Simulation summary

CsK2CeCl6 [R3] by r2SCAN => ΔE_f -2.4 eV per atom
Co2FePb [Fm-3m] by PBEsol => mean atomic volume 14 A^3/atom